{"compound": "CoFeMn2", "space_group": "Cm, #8", "method": "r2SCAN meta-GGA", "electronic density of states near the Fermi level (within about 0.4 eV) [states/eV per atom]": 1.218}
{"compound": "Al6CuNi3Pt2", "space_group": "Cm, #8", "system": "silver replacing platinum (Ag_Pt) (next to 8 Al, 1 Cu, 4 Ni and 1 Pt), substituted fraction x = 1/6", "method": "DFT (PBEsol)", "electronic density of states near the Fermi level (within about 0.4 eV) [states/eV per atom]": 0.296}